Calculated properties

| Crystal | Case | Method | Remark | Result |
|---|---|---|---|---|
| clean Mo(110) surface | surface Mo atom (bonded to 10 Mo, and to Cl of the adsorbate; level with the adsorbate-free surface's top heavy atom; one of 3 alike) beside the adsorbed product of the step SiH2Cl2 → SiH2Cl* + Cl*, θ = 0.89 nm⁻² | RPBE ΔSCF on r2SCAN+rVV10 geometries | its lab check passed, but had no case like this; the product may have lower forms | Mo 3d5/2 binding energy (referenced to the Fermi level, calibrated to one measured line) 227.74 eV; Mo 3d5/2 BE shift from the substrate signal -0.16 eV |
| amorphous HfO2 with 6.7 F atoms/nm² | Mo atom (in ClMoO2; bonded to 2 O and Cl, and to O of the surface) of reacted MoO2Cl2 (split into ClMoO2 (on Hf and O) and Cl (on Hf)), θ = 0.84 nm⁻² | HSE06 ΔSCF on r2SCAN+rVV10 geometries | its lab check passed, but had no case like this; one small patch, and a learned potential made the glass; the surface is metastable, as it has a lower form; its calibration, in a metal, may not carry over; other products may be lower; less sure, as electrons probably drifted into a level that the hole pulls down; functionals disagree widely; less sure for a transition metal in a compound | Mo 3d5/2 binding energy (referenced to the vacuum level of the adsorbate-free surface, calibrated to one measured line) 239.32 eV |
| gaseous hexacarbonylmolybdenum (Mo(CO)6) | Mo atom (bonded to 6 C), molecule in vacuo | PBEsol ΔSCF on r2SCAN+rVV10 geometries | its lab check passed, but lacked some of these elements; its calibration, in a metal, may not carry over; less sure for a transition metal in a compound | vacuum-referenced Mo 3d5/2 core-level binding energy calibrated against one experimental peak 234.79 eV |
| clean GaN(10-10) slab | Mo atom (in Cl2MoO2; bonded to 2 O and 2 Cl, and to N of the surface) of reacted MoO2Cl2 (split into ClMoO2 (on Ga and N) and Cl (on Ga)), θ = 1.01 nm⁻² | PBEsol ΔSCF on r2SCAN+rVV10 geometries | its lab check passed, but had no case like this; its calibration, in a metal, may not carry over; other products may be lower; less sure, as electrons probably drifted into a level that the hole pulls down; functionals disagree widely; less sure for a transition metal in a compound | Mo 3d5/2 binding energy (referenced to the vacuum level of the adsorbate-free surface, calibrated to one measured line) 236.34 eV |
| Si(100)-(2×1), with one OH and one H on each dimer, and every OH on the same side of the row | Mo atom (in Cl2MoO2; bonded to 2 O and 2 Cl, and to Si of the surface) of reacted MoO2Cl2 (inserted into a surface Si-Si bond), coverage 0.85 per nm² | r2SCAN ΔSCF on r2SCAN+rVV10 geometries | its lab check passed, but had no case like this; its calibration, in a metal, may not carry over; other products may be lower; less sure, as electrons probably drifted into a level that the hole pulls down; functionals disagree widely; less sure for a transition metal in a compound | Mo 3d5/2 binding energy (referenced to the vacuum level of the adsorbate-free surface, calibrated to one measured line) 235.00 eV |